Computed values

compound, symmetry, case, functional, remark, result
zinc-blende SiGe, F-43m, "Cu on Si's site, an ordered alloy, net spin 0 μB at charge -1 and 1 μB at charge -2", HISS, the spin is unsure; this method missed its lab check, charge-state transition level (−2/−1) referenced to the VBM 0.82 eV; charge-state transition level (−2/−1) under the CBM 0.53 eV
clean (0001) surface of ruthenium, -, "gain peak (mostly the C-O stretch of O bonded to C and Ru; the higher in wavenumber of 2 such) in the infrared difference spectrum (after less before, reacting groups only, field normal to the surface, 20 cm-1 line width) of the step W(CO)6 → W(CO)5* + CO*, 1.0 nm² per periodic cell", r2SCAN+rVV10, such values missed their lab check in r2SCAN+rVV10; the product may have lower forms, ν̃_harm 1564 1/cm